{"compound": "HfZr₂TiO₈", "space_group": "C222", "method": "DFT-PBEsol", "formation energy referenced to the C222 phases of HfTi₃O₈ and HfZr₃O₈ [meV per atom]": 12.80}
{"compound": "half-Heusler ScAuSn (110)", "space_group": "F4̄3m", "system": "4.6 Å film", "method": "DFT-PBE", "ionization potential (IP) [eV]": 4.13}
{"compound": "BiInSe3", "space_group": "R3m", "method": "GLLB-SC", "remark": "doubtful", "conduction-band effective mass [mₑ]": 0.26}
{"compound": "BaGa₄Sn (112̄0)", "space_group": "P3m1", "system": "4.8 Å film", "method": "DFT-r2SCAN", "WF [eV]": 3.64}
{"compound": "GaAlN₂", "space_group": "P3m1", "system": "germanium replacing gallium, 1 in 9", "method": "PET-OMAD-S (machine-learned potential)", "substitution energy E_sub [eV]": 0.80}
{"compound": "ε-Cu₃Sn (100)", "space_group": "Pmmn", "system": "8.5 Å film", "method": "DFT-PBEsol", "density of states within about 0.2 eV of the Fermi energy [states/eV per atom]": 0.270}
{"compound": "cubic Na₃SbS₄ (001)", "system": "14.2 Å film", "method": "DFT (LDA)", "theoretical minimum direct band gap [eV]": 1.957}
{"compound": "InGa₃TeSe₃", "space_group": "P1", "system": "neutral selenium-on-tellurium antisite (site 1 of 2), 32-atom cell, from the pure elements", "method": "PBE+D3(BJ)", "defect formation enthalpy ΔH_f [eV]": -0.50}
{"compound": "Ba₂As₂Se₅", "space_group": "P2₁", "system": "neutral native barium interstitial, 36-atom cell, from the pure elements", "method": "SevenNet-0 (machine-learned potential)", "defect formation enthalpy ΔH_f [eV]": -2.49}
{"compound": "ScAlO₃ (112̄0)", "space_group": "R3c", "system": "5.1 Å film", "method": "vdW-DF-C09", "remark": "doubtful: it includes the strain energy of another functional's geometry", "surface energy per unit area [J m⁻²]": 1.89}
{"compound": "ZrCrN₂", "space_group": "P6̄m2", "method": "DFT-PBEsol", "cell length a [Å]": 2.999, "length of lattice vector c [Å]": 5.158, "density [g/cm^3]": 7.079, "average distance from each atom to its closest neighbor [Å]": 2.128, "avg. distance from Cr to its 6 NNs [Å]": 2.096}
{"compound": "SrCa₂MgPb₂ (100)", "space_group": "Pmn2₁", "system": "7.6 Å film", "method": "DFT-PBEsol", "ionization potential (IP) [eV]": 2.91}
{"compound": "KNaI2", "space_group": "R-3m", "system": "(11-20) surface, 7.1 Å film", "method": "HSEsol", "EA [eV]": 1.83}
{"compound": "Ruddlesden-Popper Sr₂MnO₄", "system": "neutral manganese-on-strontium antisite, 28-atom cell", "method": "HSE03", "remark": "doubtful", "theoretical largest E_g near the Fermi energy [eV]": 1.093}
{"compound": "MoTaS₄", "space_group": "P6̄m2", "system": "neutral interstitial hydrogen, 24-atom cell", "method": "optB88-vdW", "density of states within about 0.4 eV of the Fermi energy [states/eV per atom]": 0.249}
{"compound": "PtNi2", "space_group": "I4/mmm", "method": "EAM (force field)", "atomic volume [Å3/atom]": 11.8}